When Pt diffusion along the Σ3(111)[1-10] symmetric tilt GB in fcc Cu is calculated with r2SCAN (remark: this method missed its lab check), the segregation energy referenced to the solute's lowest-energy site in bulk Cu (negative values favor segregation) is 0.01 eV.